DFT results

Formula  Space group  Functional  Result
BaLaCoNbO6  P1  r2SCAN+U  gap slope with pressure -22.3 meV/GPa; calculated gap slope with log volume 3.27 eV; calculated least direct gap slope with log volume 3.11 eV; log moment slope with log volume 0.00; hydrostatic bulk modulus 146 GPa
Ga9Pd2Mg3  Immm, orthorhombic  r2SCAN  mean Bader basin volume (Mg) 6.7 Å³; mean Bader basin volume (Pd) 20.4 Å³; mean Bader basin volume (Ga) 19.7 Å³
Au8Sn2Si  C2/m  r2SCAN  absorption of a small sphere in water (400 to 700 nm) 17 μm²/μm³; absorption of a small sphere in water (700 to 1350 nm) 2.5 μm²/μm³
LiCsS  P4/nmm, tetragonal  r2SCAN+rVV10  electron density of states mass 1.5 m_e; effective density of conduction states at 300 K 4.6e+19 per cm³; distance to the next conduction band 0.85 eV; hole mass 1.8 m_e; hole density of states mass 4.0 m_e; effective density of valence states at 300 K 2e+20 per cm³
Y2TeS2  Immm, orthorhombic  r2SCAN+rVV10 shifted to the HSE06 gap  refractive index at 589 nm (along a) 2.89; refractive index at 589 nm (along b) 2.50; refractive index at 589 nm (along c) 2.74
CaRb4F6  R-3c, rhombohedral  r2SCAN  field gradient Vzz (Ca) 0.057 ×10²¹ V/m²; field gradient's asymmetry (Ca) 0.00; quadrupole coupling size (Ca) 0.056 MHz; highest NQR line (Ca) 0.012 MHz; field gradient Vzz (F) -0.66 ×10²¹ V/m²; field gradient's asymmetry (F) 0.46
SrAg2Rb2Cl6  C2/m, monoclinic  r2SCAN+rVV10  energy above hull 76 meV/atom; cohesive energy 3.43 eV/atom; density 3.40 g/cm³
RuCuRbF6  C2/c, monoclinic  r2SCAN shifted to the HSE06 gap  refractive index at 589 nm (nearly perpendicular to the ab plane) 1.74; refractive index at 589 nm (at 5° from a) 2.20; refractive index at 589 nm (along b) 2.24
Ir(SH)S  P21/m  r2SCAN+SOC  valence spin splitting 0.00 meV; valence spin splitting coefficient α 0.00 eV Å; conduction spin splitting 0.00 meV; conduction spin splitting coefficient α 0.00 eV Å
AlYO3  Pnma, orthorhombic  HSE06  calculated band gap 7.36 eV
PuHgI3  P-1, triclinic  r2SCAN+rVV10  electron mass (along a) 8.2 m_e
SnLaS  P4/nmm, tetragonal  r2SCAN+rVV10  interband ε2 (0.5 eV) 3.8; interband ε2 (0.75 eV) 1.8; interband ε2 (1 eV) 3.0; interband ε2 (1.25 eV) 13; interband ε2 (1.5 eV) 6.2; interband ε2 (2 eV) 4.7